Calculated properties

compound; system; theory; remark; result
amorphous mixed oxide of indium, gallium and zinc in the atomic proportions 1:2:1; "Ga atom (bonded to 4 O; 3.57 Å from the defect) at interstitial H (charge -1; as a hydroxyl; nearest metals Ga at 2.5 Å, Ga at 2.6 Å, Zn at 2.6 Å, In at 2.8 Å and Ga at 2.8 Å)"; LAK on r2SCAN geometries; "such values missed their lab check; a learned potential made the glass; it may ionize in a larger cell; metals trap two of the electrons, and in HSE06 such forms are almost never as stable as charge +1; the sign means little, as η is near 1"; ⁷¹Ga quadrupole coupling C_Q (eQV_zz/h) 14.6 MHz
a-InGaO (In:Ga = 1:2); "Ga atom (bonded to 4 O; 3.02 Å from the defect) at an O vacancy holding one H (charge -1; as H on metal; the missing O was bonded to 2 In and 1 Ga; nearest metals Ga at 1.5 Å, In at 2.0 Å, In at 2.4 Å, Ga at 3.0 Å and Ga at 3.4 Å)"; HSE06 on r2SCAN geometries; "such values missed their lab check; a learned potential made the glass; metals trap two of the electrons, and in HSE06 such forms are almost never as stable as charge +1"; ⁷¹Ga quadrupole coupling C_Q (eQV_zz/h) -14.9 MHz
amorphous mixed oxide of indium, gallium and zinc in the atomic proportions 1:3:2; Ga atom (bonded to 4 O at 1.84 to 1.86 Å), defect-free, melt-quenched sample 5; DFT-r2SCAN; "such values missed their lab check; a learned potential made the glass"; "⁷¹Ga quadrupole coupling C_Q (eQV_zz/h) -10.5 MHz; quadrupole asymmetry parameter η 0.64"
amorphous InGaZnO4 of low density (5.24 g/cm³); Ga atom (bonded to 4 O at 1.82 to 1.88 Å) (the lower in coupling of 2 such), defect-free, quenched sample 5; DFT-r2SCAN; "such values missed their lab check; a learned potential made the glass"; "⁷¹Ga quadrupole coupling C_Q (eQV_zz/h) 12.0 MHz; quadrupole asymmetry parameter η 0.23"
a-InGaO (In:Ga = 3:1); "Ga atom (bonded to 4 O; 3.26 Å from the defect) at interstitial H (charge +1; as a hydroxyl; nearest metals In at 2.5 Å, In at 2.7 Å, In at 2.7 Å, In at 2.9 Å and In at 3.2 Å)"; HSE06 on r2SCAN geometries; "such values missed their lab check; a learned potential made the glass"; ⁷¹Ga quadrupole coupling C_Q (eQV_zz/h) 19.4 MHz
amorphous mixed oxide of indium, gallium and zinc in the atomic proportions 1:3:6; "Ga atom (bonded to 4 O; 3.67 Å from the defect) at interstitial H (charge +1; as a hydroxyl; nearest metals Ga at 2.4 Å, In at 2.6 Å, In at 2.6 Å, Zn at 2.7 Å and Zn at 2.9 Å)"; HSE06 on r2SCAN geometries; "such values missed their lab check; a learned potential made the glass"; ⁷¹Ga quadrupole coupling C_Q (eQV_zz/h) 25.2 MHz
amorphous mixed oxide of indium, gallium and zinc in the atomic proportions 4:1:1; "Ga atom (bonded to 4 O; to 5 O without the defect; 2.95 Å from the defect) at an O vacancy holding one H (charge -1; as H on metal; the missing O was bonded to 1 In and 2 Ga; nearest metals Zn at 1.7 Å, In at 1.8 Å, In at 2.3 Å, In at 2.4 Å and Ga at 3.5 Å)"; LAK on r2SCAN geometries; "such values missed their lab check; a learned potential made the glass; metals trap two of the electrons, and in HSE06 such forms are almost never as stable as charge +1"; ⁷¹Ga quadrupole coupling C_Q (eQV_zz/h) 22.8 MHz
a-InGaO (In:Ga = 1:1); "Ga atom (bonded to 6 O; 3.25 Å from the defect) at an O vacancy holding two H (charge 0; as two H on metals; the missing O was bonded to 1 In and 2 Ga; nearest metals Ga at 1.8 Å, In at 2.1 Å, Ga at 2.9 Å, Ga at 3.0 Å and Ga at 3.3 Å)"; HSE06 on r2SCAN geometries; "such values missed their lab check; a learned potential made the glass; includes a lasting rearrangement of the glass"; ⁷¹Ga quadrupole coupling C_Q (eQV_zz/h) -12.3 MHz
amorphous mixed oxide of indium, gallium and zinc in the atomic proportions 1:4:1; Ga atom (bonded to 4 O at 1.80 to 1.90 Å), defect-free, melt-quenched sample 1; r2SCAN with semicore states; "such values missed their lab check; a learned potential made the glass"; ⁷¹Ga quadrupole coupling C_Q (eQV_zz/h) 24.7 MHz
a-GaZnO (Ga:Zn = 1:1); "Ga atom (bonded to 3 O; to 4 O without the defect; 1.84 Å from the defect) at an O vacancy (charge 0; the missing O was bonded to 2 Ga and 2 Zn; nearest metals Zn at 1.7 Å, Ga at 1.8 Å, Ga at 1.8 Å, Zn at 2.6 Å and Zn at 3.1 Å)"; DFT-r2SCAN; "such values missed their lab check; a learned potential made the glass"; "⁷¹Ga quadrupole coupling C_Q (eQV_zz/h) 29.6 MHz; quadrupole asymmetry parameter η 0.75"
am-Ga2O3; "Ga atom (bonded to 4 O; to 5 O without the defect; 3.69 Å from the defect) at an O vacancy (charge +2; the missing O was bonded to 3 Ga; nearest metals Ga at 2.4 Å, Ga at 2.4 Å, Ga at 3.0 Å, Ga at 3.2 Å and Ga at 3.5 Å)"; LAK on r2SCAN geometries; "such values missed their lab check; a learned potential made the glass; includes a lasting rearrangement of the glass"; ⁷¹Ga quadrupole coupling C_Q (eQV_zz/h) -20.9 MHz
amorphous In-Ga-Zn oxide (In:Ga:Zn = 2:2:1); "Ga atom (with a share of the trapped electrons; neighbours O at 1.95, 2.03 and 2.03 Å; nearest metal Zn at 2.50 Å; 2.89 Å from the defect) at interstitial H (charge -1; as a hydroxyl; nearest metals Zn at 2.5 Å, In at 2.7 Å, In at 2.8 Å, Ga at 2.9 Å and Zn at 2.9 Å)"; DFT-r2SCAN; "such values missed their lab check; a learned potential made the glass; it may ionize in a larger cell; metals trap two of the electrons, and in HSE06 such forms are almost never as stable as charge +1; includes a lasting rearrangement of the glass"; "⁷¹Ga quadrupole coupling C_Q (eQV_zz/h) -22.3 MHz; quadrupole asymmetry parameter η 0.81"
amorphous mixed oxide of indium, gallium and zinc in the atomic proportions 1:1:2; "Ga atom (bonded to 4 O; 2.66 Å from the defect) at interstitial H (charge +1; as a hydroxyl; nearest metals Ga at 2.5 Å, Zn at 2.6 Å, Zn at 2.6 Å, Ga at 2.7 Å and In at 2.7 Å)"; DFT-r2SCAN; "such values missed their lab check; a learned potential made the glass"; "⁷¹Ga quadrupole coupling C_Q (eQV_zz/h) 8.0 MHz; quadrupole asymmetry parameter η 0.70"
amorphous mixed oxide of indium, gallium and zinc in the atomic proportions 2:1:3; Ga atom (bonded to 4 O at 1.84 to 1.89 Å) (the lower in coupling of 2 such), defect-free, melt-quenched sample 2; r2SCAN with semicore states; "such values missed their lab check; a learned potential made the glass"; ⁷¹Ga quadrupole coupling C_Q (eQV_zz/h) -11.5 MHz
a-GaZnO (Ga:Zn = 5:1); Ga atom (bonded to 4 O at 1.82 to 1.89 Å), defect-free, melt-quenched sample 2; HSE06 on r2SCAN geometries; "such values missed their lab check; a learned potential made the glass; the sign means little, as η is near 1"; ⁷¹Ga quadrupole coupling C_Q (eQV_zz/h) -9.4 MHz
amorphous mixed oxide of indium, gallium and zinc in the atomic proportions 2:1:2; "Ga atom (bonded to 5 O; 3.35 Å from the defect) at an O vacancy (charge 0; the missing O was bonded to 1 In and 2 Ga; nearest metals Ga at 1.2 Å, In at 1.9 Å, Ga at 2.1 Å, Ga at 3.3 Å and Zn at 3.4 Å)"; DFT-r2SCAN; "such values missed their lab check; a learned potential made the glass; it may ionize in a larger cell; the sign means little, as η is near 1"; "⁷¹Ga quadrupole coupling C_Q (eQV_zz/h) -14.8 MHz; quadrupole asymmetry parameter η 0.96"